Compound & System & Method & Remark & Transition level above valence band (+1/0) [eV] \\
\hline
m-ZrO2 & Zr monovacancy next to O-site F (V_{Zr}–F_{O}) & r2SCAN & the host may rearrange around F_O–v_Zr(+1); the host may rearrange around F_O–v_Zr(0); F_O–v_Zr can rearrange into a lower defect & 0.64 \\